Relaxed structures from a DFT study of interstitial O near the interface of amorphous HfO2 on amorphous In2O3

They can include metastable forms and reference structures, such as a clean host or a free molecule. Learned potentials proposed many of the starting structures, and made any amorphous part.

A periodic cell (Hf40In52O159, charge -1, net moment 1 μB), relaxed in r2SCAN:
251
Lattice="11 0 0 0 11 0 0 0 26.2338" pbc="T T T"
O 7.828 3.61 -0.003
O 10.875 9.52 0.015
Hf 7.739 8.115 0.241
O 9.551 7.183 0.289
O 5.806 9.452 0.305
O 10.985 4.581 0.388
Hf 5.633 5.467 0.366
In 1.821 5.693 0.485
O 3.928 6.421 0.525
O 1.056 0.866 0.631
In 9.847 0.251 0.686
O 7.746 0.882 0.796
O 2.725 3.691 1.012
O 2.736 9.705 1.111
In 4.214 8.294 1.349
In 5.735 0.34 1.429
In 0.761 2.938 1.429
O 3.788 1.28 1.633
O 6.585 7.111 1.655
O 8.662 9.356 1.684
O 9.907 2.023 1.936
In 10.75 8.321 1.872
O 1.543 7.226 2.031
In 7.92 2.86 2.067
O 5.591 4.587 2.148
In 2.113 0.17 2.461
O 6.101 2.012 2.688
In 4.187 3.071 2.727
O 0.995 4.75 2.914
O 8.24 4.679 3.146
O 0.197 10.178 3.068
O 1.372 1.969 3.324
O 4.262 7.519 3.349
In 7.494 9.187 3.344
O 5.633 10.185 3.282
In 6.484 5.946 3.478
In 10.152 5.351 3.638
O 10.049 7.47 3.743
In 2.369 6.432 3.754
In 10.298 1.452 3.948
O 8.255 1.967 4.128
O 3.498 4.529 4.19
O 7.157 7.586 4.516
O 2.677 10.561 4.514
In 6.338 0.943 4.602
O 4.329 2.009 4.678
In 1.576 3.617 4.681
O 10.429 3.437 4.82
In 4.242 9.051 4.825
In 0.788 9.572 5.023
O 7.893 10.407 4.974
O 2.245 8.035 5.247
O 6.391 5.026 5.439
In 8.266 3.611 5.474
O 1.26 5.601 5.564
O 10.728 0.464 5.707
O 9.212 5.511 5.687
In 8.953 7.539 5.657
In 4.787 3.717 5.84
In 3.191 0.868 6.149
O 6.677 2.407 6.235
O 5.096 10.702 6.186
O 1.832 2.562 6.46
O 10.376 8.892 6.479
O 4.614 7.922 6.62
In 9.001 10.556 6.678
In 10.744 4.926 7.003
In 2.607 6.729 6.971
O 4.16 5.204 7.248
In 6.004 6.347 7.164
O 7.578 7.898 7.199
O 9.63 3.099 7.448
In 0.32 1.596 7.544
O 4.203 2.335 7.491
O 1.881 10.896 7.626
In 5.997 1.366 7.89
In 5.72 9.333 7.874
O 1.55 5.013 8.13
O 7.404 10.769 8.086
O 10.076 6.451 8.299
O 10.123 0.106 8.408
In 2.951 3.61 8.553
O 7.273 5.146 8.599
O 1.694 7.694 8.56
In 0.384 9.281 8.579
O 4.7 10.944 9.027
In 8.271 7.161 9.083
O 5.916 7.639 9.103
In 8.696 3.497 9.345
O 1.492 2.163 9.373
In 2.657 0.348 9.617
O 6.616 2.373 9.62
In 0.696 6.067 9.701
O 9.566 8.856 9.682
O 10.437 4.376 10.014
In 8.617 10.804 9.996
O 4.032 4.196 10.185
In 6.024 4.47 10.178
O 1.347 9.975 10.442
O 9.323 1.806 10.63
O 6.673 9.992 10.843
In 5.57 0.803 10.882
In 0.344 2.877 11.098
O 7.917 7.304 11.172
In 5.665 7.999 11.159
O 3.593 1.141 11.349
O 7.824 4.254 11.298
O 3.558 7.428 11.252
O 0.461 7.15 11.438
O 1.671 4.722 11.537
O 5.731 5.896 11.722
In 9.688 8.268 11.798
In 1.99 8.603 11.874
In 3.652 5.419 11.969
O 9.042 10.29 12.046
In 8.279 2.582 12.433
O 6.736 1.178 12.505
O 0.952 1.586 12.739
In 7.667 5.858 12.727
O 10.225 3.676 12.879
In 0.22 5.502 12.933
In 3.024 2.255 13.053
O 4.461 3.702 13.108
O 5.82 8.667 13.179
In 7.198 10.239 13.214
O 0.2 9.041 13.275
In 10.487 10.989 13.335
O 9.497 6.788 13.391
O 3.115 9.107 13.547
O 9.272 1.57 14.019
O 7.207 3.487 14.161
O 1.609 3.915 14.223
O 3.977 6.094 14.154
O 3.654 1.03 14.602
Hf 0.122 2.654 14.619
O 6.732 6.013 14.567
O 8.727 9.307 14.638
O 0.782 6.428 14.723
Hf 4.511 8.111 14.713
Hf 5.4 4.324 14.802
In 2.249 10.452 14.856
O 6.902 0.371 15.135
O 0.5 0.553 15.136
Hf 10.446 8.032 15.099
Hf 2.432 5.509 15.526
Hf 7.947 2.224 15.616
O 9.688 3.656 15.65
O 1.212 8.815 15.694
O 6.172 8.42 15.819
O 3.598 3.869 15.923
O 3.885 9.766 16.063
Hf 4.941 0.637 16.187
O 5.911 2.624 16.25
O 9.252 6.553 16.281
O 3.344 7.193 16.326
Hf 7.153 6.838 16.426
Hf 8.078 10.095 16.459
O 9.146 0.842 16.59
O 0.885 2.448 16.618
O 5.703 5.372 16.694
O 10.046 9.369 16.819
Hf 9.408 4.745 17.305
Hf 0.096 0.767 17.43
O 1.735 5.062 17.364
Hf 2.261 8.518 17.383
O 8.05 3.239 17.472
O 6.257 10.723 17.462
O 3.696 1.22 17.615
Hf 2.567 3.141 17.665
O 7.832 8.381 17.718
O 1.591 10.452 17.783
Hf 6.25 4.002 17.994
O 0.652 7.465 18.108
O 7.654 5.625 18.232
O 4.395 3.511 18.543
Hf 9.861 8.524 18.678
O 10.614 4.446 18.805
O 8.488 10.375 18.819
O 1.509 1.667 18.965
O 10.085 1.576 19.059
Hf 6.593 9.676 19.122
O 3.198 9.053 19.154
Hf 2.97 0.162 19.343
Hf 1.202 5.837 19.4
O 5.861 7.836 19.374
O 2.135 3.903 19.645
O 3.137 6.298 19.564
O 9.034 7.175 19.902
O 4.992 10.725 19.892
O 10.575 9.789 19.98
O 6.17 4.436 20.074
Hf 0.251 2.919 20.182
Hf 7.136 6.371 20.232
Hf 9.091 0.517 20.472
Hf 4.125 3.683 20.528
Hf 4.027 7.695 20.504
O 7.281 1.74 20.642
O 3.745 1.721 20.73
O 0.515 7.407 20.676
O 7.178 10.173 21.067
O 0.292 4.909 21.195
O 2.108 10.728 21.189
O 8.45 5.12 21.295
O 9.582 2.543 21.384
Hf 5.648 0.785 21.514
O 5.453 6.619 21.488
Hf 0.784 9.22 21.65
O 10.84 0.283 21.766
Hf 7.531 3.443 21.844
Hf 9.906 6.548 21.828
O 1.193 2.513 22.016
O 3.213 4.706 21.997
O 7.77 7.535 22.011
O 2.79 8.094 22.025
O 5.416 2.848 22.146
O 8.974 0.221 22.573
O 9.961 8.566 22.593
O 4.288 10.968 22.756
Hf 2.506 1.073 22.858
Hf 7.947 9.492 22.913
Hf 1.329 4.461 23.02
O 6.475 4.773 23.211
O 0.651 6.475 23.209
Hf 10.299 1.71 23.29
Hf 6.443 6.774 23.384
O 6.747 0.302 23.596
O 8.247 2.822 23.59
Hf 4.465 4.382 23.623
O 6.108 8.81 23.649
O 3.078 2.799 23.843
O 1.116 9.094 23.777
O 9.247 6.272 23.911
O 4.526 6.435 23.935
O 10.798 3.615 23.992
Hf 2.609 7.345 23.958
O 0.944 0.693 24.053
O 2.489 5.233 24.524
Hf 5.031 10.331 24.574
Hf 10.471 7.883 24.663
O 8.566 8.984 24.812
O 3.223 0.429 24.932
O 3.495 8.922 24.913
O 9.404 1.129 25.077
Hf 7.475 1.745 25.125
In 9.409 4.661 25.26
O 6.885 6.564 25.412
O 4.999 3.899 25.53
Hf 1.752 10.144 25.515
O 1.275 7.405 25.581
O 5.524 1.146 25.655
In 3.583 2.255 25.912

A periodic cell (Hf40In52O159), relaxed in r2SCAN:
251
Lattice="11 0 0 0 11 0 0 0 26.2338" pbc="T T T"
O 10.876 9.511 0.016
O 9.533 7.134 0.241
Hf 7.722 8.13 0.224
O 5.836 9.47 0.264
O 0.011 4.598 0.431
Hf 5.584 5.499 0.358
In 1.823 5.721 0.528
O 3.898 6.474 0.525
O 1.081 0.856 0.622
In 9.869 0.259 0.674
O 7.768 0.875 0.782
O 2.74 3.701 1.007
O 2.775 9.702 1.107
In 5.756 0.355 1.404
In 0.785 2.941 1.446
In 4.285 8.318 1.41
O 3.807 1.284 1.612
O 6.518 7.172 1.644
O 8.671 9.313 1.675
O 9.925 2.021 1.925
In 10.738 8.329 1.892
In 7.944 2.878 2.068
O 5.583 4.613 2.131
O 1.523 7.246 2.057
In 2.134 0.164 2.464
O 6.117 2.028 2.659
In 4.198 3.076 2.723
O 1.025 4.76 2.925
O 8.274 4.745 3.023
O 0.198 10.192 3.064
O 5.634 10.176 3.233
O 1.392 1.967 3.318
In 7.492 9.183 3.342
O 4.252 7.519 3.383
In 6.517 5.936 3.466
In 10.165 5.343 3.637
In 2.364 6.44 3.778
O 10.058 7.468 3.756
In 10.303 1.448 3.94
O 8.259 2.008 4.118
O 3.513 4.52 4.195
O 7.168 7.578 4.509
O 2.676 10.559 4.509
In 6.345 0.95 4.583
O 4.35 1.997 4.664
In 1.589 3.615 4.688
O 10.441 3.431 4.799
In 4.231 9.046 4.853
O 7.9 10.433 4.945
In 0.785 9.576 5.027
O 2.239 8.042 5.272
O 6.424 5 5.425
In 8.3 3.579 5.545
O 1.273 5.597 5.576
O 10.719 0.464 5.703
O 9.226 5.494 5.68
In 8.962 7.523 5.661
In 4.805 3.708 5.834
In 3.199 0.862 6.146
O 6.689 2.378 6.242
O 5.094 10.677 6.171
O 1.836 2.553 6.461
O 10.369 8.893 6.478
O 4.615 7.902 6.636
In 8.992 10.549 6.672
In 10.759 4.936 7.019
In 2.622 6.726 6.99
O 4.178 5.188 7.245
In 6.018 6.33 7.155
O 7.58 7.885 7.193
O 9.627 3.1 7.434
In 0.326 1.582 7.542
O 4.21 2.324 7.48
O 1.881 10.887 7.617
In 5.998 1.352 7.897
In 5.718 9.317 7.882
O 1.567 5.014 8.138
O 7.4 10.751 8.084
O 10.084 6.462 8.3
O 10.118 0.101 8.403
In 2.96 3.598 8.547
O 7.281 5.133 8.593
O 1.699 7.693 8.575
In 0.376 9.27 8.578
O 4.699 10.934 9.023
In 8.271 7.157 9.086
O 5.933 7.625 9.11
In 8.694 3.485 9.344
O 1.498 2.154 9.369
In 2.655 0.335 9.612
O 6.62 2.364 9.623
In 0.704 6.063 9.711
O 9.562 8.852 9.686
O 10.446 4.361 9.981
In 8.616 10.796 9.995
O 4.036 4.177 10.187
In 6.027 4.467 10.175
O 1.339 9.973 10.444
O 9.325 1.798 10.63
O 6.671 9.986 10.849
In 5.569 0.795 10.883
In 0.347 2.876 11.089
O 7.918 7.295 11.179
In 5.67 7.989 11.165
O 7.829 4.252 11.294
O 3.562 7.421 11.254
O 3.591 1.117 11.351
O 0.459 7.148 11.447
O 1.666 4.722 11.531
O 5.731 5.884 11.73
In 9.687 8.264 11.803
In 1.993 8.598 11.866
In 3.65 5.409 11.961
O 9.037 10.284 12.05
In 8.274 2.577 12.426
O 6.729 1.176 12.512
O 0.954 1.589 12.739
In 7.67 5.85 12.733
O 10.225 3.676 12.87
In 0.222 5.502 12.94
In 3.029 2.239 13.044
O 4.448 3.697 13.113
O 5.821 8.659 13.187
In 7.194 10.236 13.214
O 0.2 9.046 13.285
In 10.489 10.996 13.319
O 9.498 6.786 13.399
O 3.115 9.09 13.549
O 9.267 1.57 14.013
O 7.201 3.494 14.159
O 1.599 3.929 14.225
O 3.977 6.087 14.161
O 3.641 1.025 14.612
Hf 0.119 2.66 14.607
O 6.725 6.02 14.571
O 8.717 9.295 14.65
O 0.781 6.436 14.732
Hf 4.513 8.102 14.713
Hf 5.393 4.328 14.797
In 2.24 10.441 14.838
O 6.888 0.368 15.143
O 0.494 0.553 15.136
Hf 10.442 8.034 15.101
Hf 2.428 5.513 15.525
Hf 7.937 2.22 15.605
O 9.685 3.656 15.645
O 1.205 8.822 15.707
O 6.165 8.425 15.836
O 3.589 3.865 15.931
O 3.865 9.762 16.077
Hf 4.923 0.635 16.195
O 5.899 2.619 16.251
O 9.244 6.552 16.285
O 3.342 7.19 16.334
Hf 7.148 6.839 16.427
Hf 8.069 10.091 16.459
O 9.139 0.842 16.578
O 0.886 2.451 16.611
O 5.696 5.371 16.695
O 10.042 9.378 16.835
Hf 9.402 4.744 17.292
Hf 0.091 0.764 17.396
O 1.732 5.061 17.371
Hf 2.274 8.535 17.378
O 8.042 3.239 17.464
O 6.235 10.713 17.469
O 3.682 1.199 17.642
Hf 2.564 3.137 17.656
O 7.832 8.38 17.739
O 1.573 10.455 17.804
Hf 6.24 3.994 17.984
O 0.656 7.475 18.105
O 7.645 5.621 18.233
O 4.392 3.488 18.55
Hf 9.883 8.536 18.694
O 10.606 4.453 18.803
O 8.472 10.409 18.778
O 10.072 1.592 19.034
O 1.487 1.674 18.97
Hf 6.583 9.672 19.114
O 3.15 9.058 19.204
Hf 2.933 0.166 19.367
Hf 1.208 5.837 19.374
O 5.843 7.836 19.379
O 2.131 3.901 19.649
O 3.142 6.291 19.568
O 9.032 7.179 19.903
O 4.978 10.701 19.919
O 10.556 9.82 20.015
O 6.164 4.43 20.073
Hf 0.243 2.94 20.165
Hf 7.129 6.368 20.21
Hf 9.032 0.552 20.383
Hf 4.115 3.67 20.526
Hf 4.025 7.685 20.513
O 7.268 1.743 20.604
O 0.508 7.403 20.654
O 3.707 1.709 20.757
O 7.233 10.191 21.048
O 0.287 4.917 21.192
O 1.953 10.786 21.223
O 8.437 5.122 21.291
O 9.581 2.523 21.372
Hf 5.65 0.772 21.522
O 5.457 6.605 21.498
Hf 0.797 9.157 21.669
Hf 7.511 3.443 21.822
Hf 9.899 6.534 21.818
O 10.53 0.169 21.962
O 1.13 2.509 22.042
O 3.212 4.708 21.994
O 7.76 7.541 21.998
O 2.781 8.095 22.035
O 5.413 2.828 22.134
O 9.172 0.175 22.548
O 9.96 8.557 22.584
O 4.287 10.95 22.745
Hf 2.503 1.079 22.866
Hf 7.936 9.441 22.894
Hf 1.334 4.495 23.017
O 6.477 4.74 23.213
O 0.654 6.499 23.2
Hf 10.313 1.869 23.346
Hf 6.471 6.733 23.384
O 6.823 0.272 23.514
O 8.249 2.771 23.536
Hf 4.457 4.38 23.627
O 6.127 8.781 23.648
O 3.064 2.814 23.842
O 1.118 9.11 23.786
O 9.226 6.3 23.883
O 0.928 0.735 24.042
O 10.778 3.721 24.031
O 4.554 6.427 23.962
Hf 2.627 7.351 23.983
O 2.498 5.249 24.517
Hf 5.05 10.321 24.556
Hf 10.478 7.905 24.654
O 8.575 9.002 24.801
O 3.23 0.433 24.917
O 3.514 8.939 24.895
O 9.425 1.164 25.074
Hf 7.497 1.784 25.133
In 9.411 4.827 25.381
O 6.906 6.536 25.422
O 5 3.901 25.532
Hf 1.771 10.15 25.536
O 5.553 1.142 25.597
O 1.279 7.408 25.579
In 3.587 2.257 25.908
O 7.872 3.604 26.207

A periodic cell (Hf40In52O159, charge -2), relaxed in r2SCAN:
251
Lattice="11 0 0 0 11 0 0 0 26.2338" pbc="T T T"
O 10.897 9.532 0.022
Hf 7.743 8.172 0.216
Hf 5.558 5.524 0.321
O 9.55 7.211 0.299
O 5.85 9.5 0.29
O 10.978 4.597 0.389
In 9.871 0.286 0.588
O 1.092 0.868 0.582
In 1.794 5.726 0.553
O 3.875 6.488 0.583
O 7.768 0.891 0.766
O 2.734 3.701 1.023
O 2.782 9.68 1.138
In 5.76 0.373 1.398
In 0.775 2.943 1.406
In 4.34 8.335 1.417
O 3.799 1.284 1.625
O 6.521 7.254 1.701
O 8.673 9.372 1.693
O 9.934 2.016 1.892
In 10.709 8.36 1.895
In 7.946 2.86 2.02
O 5.579 4.644 2.11
O 1.464 7.244 2.104
In 2.132 0.169 2.448
O 6.11 2.051 2.658
In 4.196 3.098 2.696
O 1.004 4.754 2.905
O 8.237 4.675 3.143
O 0.208 10.206 3.1
O 5.63 10.182 3.242
O 1.384 1.963 3.304
In 7.471 9.143 3.324
O 4.249 7.516 3.402
In 6.479 5.955 3.461
In 10.157 5.357 3.62
O 9.978 7.468 3.737
In 2.364 6.448 3.781
In 10.311 1.408 3.9
O 8.271 1.935 4.076
O 3.496 4.528 4.188
O 7.119 7.578 4.549
O 2.696 10.557 4.505
In 6.354 0.934 4.556
O 4.345 2.007 4.649
In 1.567 3.611 4.668
O 10.423 3.416 4.763
In 4.247 9.05 4.856
O 7.889 10.378 4.96
In 0.812 9.597 5.057
O 2.244 8.043 5.293
In 8.289 3.595 5.42
O 6.399 5.015 5.423
O 1.255 5.593 5.568
O 10.722 0.47 5.702
O 9.228 5.5 5.692
In 8.942 7.531 5.652
In 4.795 3.713 5.817
In 3.209 0.874 6.124
O 6.703 2.392 6.19
O 5.119 10.697 6.166
O 1.839 2.557 6.446
O 10.376 8.881 6.48
O 4.626 7.913 6.643
In 9.005 10.551 6.662
In 10.745 4.927 7.029
In 2.616 6.712 6.989
In 6.021 6.33 7.149
O 4.175 5.191 7.246
O 7.59 7.885 7.215
O 9.643 3.082 7.423
In 0.329 1.581 7.535
O 4.223 2.331 7.465
O 1.893 10.876 7.575
In 6.017 1.345 7.833
In 5.751 9.31 7.879
O 1.568 4.999 8.132
O 7.423 10.757 8.086
O 10.091 6.446 8.336
O 10.141 0.079 8.401
In 2.963 3.585 8.546
O 7.281 5.134 8.591
O 1.699 7.666 8.577
In 0.364 9.23 8.578
O 4.716 10.925 8.971
In 8.272 7.14 9.105
O 5.929 7.611 9.113
In 8.699 3.471 9.324
O 1.514 2.13 9.36
In 2.666 0.301 9.569
O 6.622 2.369 9.566
In 0.723 6.026 9.736
O 9.557 8.84 9.702
O 10.468 4.311 9.963
In 8.646 10.791 10.005
O 4.036 4.152 10.196
In 6.025 4.463 10.166
O 1.366 9.936 10.405
O 9.313 1.792 10.613
In 5.598 0.795 10.804
O 6.661 9.969 10.831
In 0.358 2.844 11.106
O 7.912 7.278 11.195
O 3.544 7.405 11.248
In 5.652 7.968 11.164
O 3.625 1.064 11.295
O 7.825 4.246 11.28
O 1.663 4.745 11.515
O 0.443 7.14 11.453
O 5.724 5.868 11.73
In 9.675 8.256 11.826
In 1.975 8.592 11.874
In 3.645 5.401 11.984
O 9.009 10.277 12.063
In 8.28 2.574 12.416
O 6.707 1.198 12.463
O 1.038 1.666 12.763
In 7.661 5.826 12.752
O 10.21 3.683 12.855
In 3.089 2.175 12.984
In 0.236 5.497 12.971
O 4.438 3.686 13.118
O 5.805 8.643 13.176
In 7.117 10.252 13.174
O 0.196 9.005 13.302
O 9.489 6.764 13.418
O 3.114 9.055 13.551
In 10.228 10.804 13.659
O 9.264 1.595 14.008
O 7.199 3.473 14.155
O 1.544 4.035 14.245
O 3.979 6.087 14.175
O 3.672 0.986 14.571
Hf 0.151 2.657 14.568
O 6.71 5.997 14.589
O 8.766 9.363 14.607
Hf 4.518 8.102 14.746
Hf 5.388 4.302 14.82
O 0.787 6.455 14.771
In 2.244 10.43 14.818
O 6.887 0.34 15.11
O 0.511 0.554 15.144
Hf 10.45 7.97 15.151
Hf 7.941 2.206 15.619
Hf 2.438 5.505 15.555
O 9.685 3.602 15.662
O 1.192 8.846 15.724
O 6.234 8.43 15.802
O 3.59 3.853 15.92
O 3.883 9.757 16.059
Hf 4.924 0.628 16.194
O 5.894 2.604 16.238
O 9.214 6.499 16.272
O 3.344 7.208 16.346
O 9.14 0.776 16.532
Hf 7.15 6.807 16.465
Hf 8.042 10.046 16.477
O 0.931 2.476 16.559
O 5.69 5.35 16.721
O 9.978 9.247 16.825
Hf 9.398 4.699 17.321
Hf 0.101 0.842 17.416
O 1.771 5.067 17.4
Hf 2.234 8.518 17.414
O 8.017 3.21 17.472
O 6.266 10.733 17.464
O 3.652 1.183 17.593
Hf 2.562 3.131 17.688
O 7.79 8.348 17.782
O 1.478 10.41 17.887
Hf 6.238 3.984 18.031
O 0.65 7.471 18.154
O 7.65 5.602 18.254
O 4.395 3.453 18.573
O 10.62 4.465 18.795
Hf 9.867 8.577 18.768
O 8.51 10.355 18.821
O 1.503 1.675 18.913
O 10.011 1.676 18.904
Hf 6.576 9.697 19.149
O 3.194 9.02 19.177
Hf 2.919 0.143 19.376
Hf 1.184 5.797 19.427
O 5.825 7.866 19.407
O 3.157 6.229 19.615
O 2.12 3.881 19.677
O 4.959 10.781 19.837
O 9.086 7.148 19.897
O 6.132 4.49 20.082
Hf 7.142 6.415 20.228
O 10.483 9.768 20.218
Hf 0.251 2.832 20.264
Hf 9.114 0.612 20.424
Hf 4.024 7.652 20.533
O 7.225 1.774 20.597
Hf 4.07 3.71 20.554
O 0.571 7.397 20.717
O 3.668 1.722 20.762
O 7.085 10.197 21.082
O 10.961 1.006 21.2
O 0.275 4.938 21.223
O 2.131 10.632 21.216
O 9.423 2.779 21.335
O 8.37 5.216 21.358
Hf 5.623 0.806 21.476
O 5.489 6.646 21.544
Hf 0.855 9.126 21.717
Hf 7.489 3.485 21.817
Hf 9.899 6.559 21.858
O 3.23 4.778 22.046
O 7.799 7.625 21.985
O 1.318 2.687 22.086
O 5.368 2.877 22.131
O 2.819 8.028 22.088
O 9.084 0.174 22.459
O 10.015 8.556 22.656
O 4.302 10.97 22.744
Hf 2.5 1.094 22.81
Hf 7.989 9.568 22.895
Hf 10.277 1.741 23.121
Hf 1.321 4.506 23.069
O 6.48 4.771 23.265
O 0.605 6.489 23.291
Hf 6.541 6.781 23.399
O 6.764 0.303 23.598
O 8.209 2.816 23.552
Hf 4.485 4.386 23.642
O 6.148 8.807 23.694
O 0.864 0.602 23.809
O 1.179 9.045 23.819
O 3.119 2.793 23.885
O 9.165 6.295 23.913
O 10.769 3.62 23.986
Hf 2.668 7.325 24.037
O 4.611 6.425 24.056
Hf 5.047 10.339 24.543
O 2.503 5.249 24.576
Hf 10.485 7.883 24.687
O 8.594 9.025 24.816
O 3.168 0.418 24.891
O 3.55 8.912 24.949
O 9.409 1.117 24.982
Hf 7.49 1.729 25.07
In 9.399 4.653 25.239
O 6.914 6.578 25.469
Hf 1.804 10.084 25.544
O 5.509 1.154 25.628
O 4.993 3.91 25.568
O 1.306 7.435 25.635
In 3.575 2.241 25.904
O 7.86 3.586 26.208

A periodic cell (Hf40In52O159, charge -2), relaxed in r2SCAN:
251
Lattice="11 0 0 0 11 0 0 0 26.2338" pbc="T T T"
O 7.849 3.652 0.009
O 10.903 9.525 0.015
Hf 7.762 8.157 0.208
Hf 5.621 5.476 0.328
O 9.569 7.174 0.28
O 5.872 9.49 0.294
O 0.025 4.597 0.382
In 1.84 5.725 0.526
In 9.903 0.291 0.6
O 1.118 0.856 0.59
O 3.932 6.452 0.573
O 7.792 0.895 0.809
O 2.757 3.69 1.032
O 2.808 9.662 1.141
In 5.768 0.364 1.41
In 0.798 2.946 1.421
In 4.364 8.305 1.4
O 3.807 1.269 1.64
O 6.562 7.229 1.697
O 8.699 9.351 1.682
O 9.956 2.028 1.901
In 10.732 8.339 1.882
In 7.957 2.861 2.038
O 5.607 4.62 2.128
O 1.494 7.226 2.088
In 2.147 0.156 2.453
O 6.121 2.038 2.674
In 4.207 3.084 2.704
O 1.015 4.741 2.917
O 0.227 10.188 3.088
O 8.251 4.67 3.17
O 5.648 10.167 3.247
O 1.4 1.953 3.317
In 7.498 9.138 3.315
O 4.278 7.495 3.392
In 6.483 5.955 3.469
In 10.175 5.353 3.638
O 10.005 7.465 3.739
In 2.384 6.432 3.771
In 10.327 1.414 3.907
O 8.286 1.929 4.083
O 3.509 4.522 4.192
O 7.136 7.579 4.547
O 2.711 10.544 4.507
In 6.367 0.925 4.561
O 4.351 2 4.657
In 1.583 3.604 4.677
O 10.437 3.414 4.784
In 4.266 9.039 4.842
In 0.822 9.579 5.045
O 7.908 10.371 4.955
O 2.26 8.028 5.276
In 8.295 3.597 5.418
O 6.405 5.016 5.429
O 1.261 5.588 5.569
O 10.74 0.458 5.698
O 9.235 5.501 5.7
In 8.953 7.53 5.654
In 4.806 3.707 5.82
In 3.219 0.863 6.125
O 6.711 2.392 6.189
O 5.136 10.694 6.164
O 1.852 2.552 6.456
O 10.39 8.875 6.478
O 4.635 7.911 6.634
In 9.019 10.547 6.658
In 10.752 4.918 7.03
In 2.622 6.705 6.981
In 6.025 6.328 7.149
O 4.18 5.186 7.246
O 7.597 7.885 7.215
O 9.648 3.074 7.424
In 0.337 1.576 7.533
O 4.232 2.324 7.467
O 1.902 10.869 7.574
In 6.026 1.339 7.828
In 5.761 9.306 7.87
O 1.573 4.994 8.131
O 7.434 10.754 8.082
O 10.099 6.445 8.333
O 10.15 0.074 8.398
In 2.966 3.577 8.54
O 7.286 5.131 8.588
O 1.709 7.662 8.571
In 0.371 9.223 8.572
O 4.722 10.918 8.966
In 8.278 7.135 9.1
O 5.93 7.607 9.107
In 8.701 3.468 9.319
O 1.518 2.123 9.359
In 2.671 0.294 9.563
O 6.627 2.366 9.561
In 0.729 6.025 9.732
O 9.561 8.838 9.696
O 10.469 4.311 9.957
In 8.651 10.789 9.997
O 4.037 4.145 10.192
In 6.026 4.46 10.158
O 1.368 9.933 10.401
O 9.316 1.789 10.609
In 5.6 0.792 10.794
O 6.662 9.966 10.828
In 0.358 2.842 11.097
O 7.912 7.277 11.189
O 3.544 7.406 11.246
In 5.653 7.966 11.155
O 3.628 1.054 11.29
O 7.825 4.245 11.272
O 0.444 7.138 11.448
O 1.663 4.743 11.508
O 5.723 5.866 11.722
In 9.675 8.256 11.817
In 1.975 8.592 11.872
In 3.644 5.4 11.973
O 9.008 10.277 12.055
In 8.278 2.573 12.407
O 6.704 1.2 12.455
In 7.661 5.824 12.743
O 1.038 1.666 12.758
O 10.206 3.683 12.844
In 3.09 2.169 12.972
In 0.234 5.497 12.962
O 4.431 3.687 13.109
O 5.8 8.643 13.168
In 7.114 10.252 13.162
O 0.193 9.007 13.291
O 9.488 6.765 13.409
O 3.111 9.059 13.552
In 10.228 10.807 13.646
O 9.257 1.594 14.002
O 7.192 3.478 14.144
O 1.533 4.042 14.239
O 3.977 6.09 14.168
O 3.675 0.982 14.562
Hf 0.143 2.661 14.556
O 6.707 6.005 14.577
O 8.761 9.364 14.596
Hf 4.517 8.104 14.736
Hf 5.38 4.308 14.808
O 0.785 6.461 14.76
In 2.239 10.437 14.815
O 6.879 0.34 15.098
O 0.504 0.558 15.138
Hf 10.444 7.972 15.138
Hf 2.433 5.508 15.546
Hf 7.931 2.21 15.608
O 9.674 3.608 15.645
O 1.182 8.85 15.71
O 6.234 8.441 15.792
O 3.581 3.854 15.903
O 3.875 9.758 16.064
Hf 4.92 0.631 16.19
O 5.886 2.606 16.226
O 9.213 6.506 16.257
O 3.342 7.211 16.339
Hf 7.15 6.814 16.449
O 9.124 0.777 16.531
Hf 8.032 10.043 16.462
O 0.908 2.486 16.55
O 5.685 5.362 16.704
O 9.97 9.254 16.82
Hf 9.395 4.705 17.306
Hf 0.079 0.85 17.405
O 1.771 5.075 17.393
Hf 2.229 8.523 17.394
O 8.011 3.219 17.456
O 6.276 10.741 17.456
O 3.627 1.198 17.569
Hf 2.55 3.128 17.672
O 7.781 8.355 17.78
O 1.471 10.418 17.857
Hf 6.231 3.997 18.013
O 0.653 7.471 18.144
O 7.654 5.613 18.231
O 4.379 3.485 18.542
O 10.611 4.481 18.789
Hf 9.875 8.583 18.761
O 1.473 1.674 18.896
O 9.991 1.692 18.898
O 8.507 10.348 18.852
Hf 6.573 9.704 19.149
O 3.141 8.99 19.191
Hf 2.87 0.146 19.347
Hf 1.177 5.795 19.42
O 5.812 7.879 19.404
O 2.087 3.874 19.66
O 3.19 6.144 19.655
O 4.909 10.798 19.729
O 9.103 7.147 19.885
O 6.121 4.526 20.041
Hf 7.15 6.426 20.207
O 10.53 9.777 20.188
Hf 0.237 2.838 20.267
Hf 9.103 0.635 20.423
Hf 4.039 3.815 20.517
Hf 4.022 7.628 20.526
O 7.21 1.803 20.565
O 3.647 1.772 20.673
O 0.593 7.391 20.713
O 6.992 10.243 21.1
O 10.952 1.014 21.195
O 0.264 4.939 21.221
O 2.166 10.654 21.237
Hf 5.52 0.896 21.302
O 9.409 2.786 21.335
O 8.355 5.224 21.354
O 5.492 6.622 21.523
Hf 0.872 9.129 21.703
Hf 7.472 3.496 21.818
Hf 9.898 6.565 21.851
O 7.795 7.636 21.96
O 1.309 2.692 22.095
O 5.323 2.94 22.055
O 3.189 4.798 22.062
O 2.835 8.044 22.077
O 9.061 0.184 22.444
O 10.031 8.564 22.633
O 4.423 0.108 22.76
Hf 2.497 1.109 22.822
Hf 7.973 9.579 22.903
Hf 10.26 1.75 23.131
Hf 1.301 4.511 23.082
O 6.479 4.761 23.274
O 0.612 6.499 23.289
Hf 6.542 6.779 23.379
O 8.144 2.744 23.527
Hf 4.476 4.388 23.634
O 6.114 8.783 23.656
O 0.86 0.62 23.804
O 1.194 9.056 23.805
O 6.915 0.158 23.879
O 3.111 2.799 23.898
O 9.171 6.301 23.894
O 10.715 3.647 23.971
O 4.604 6.423 24.012
Hf 2.685 7.327 24.022
O 2.495 5.254 24.586
Hf 5.08 10.337 24.555
Hf 10.501 7.889 24.666
O 8.611 8.98 24.796
O 3.173 0.396 24.872
O 3.572 8.899 24.949
O 9.451 1.174 25.02
Hf 7.502 1.715 25.114
In 9.411 4.711 25.29
O 6.918 6.58 25.45
O 4.992 3.907 25.555
O 1.333 7.459 25.63
Hf 1.826 10.055 25.555
O 5.496 1.179 25.661
In 3.578 2.225 25.909
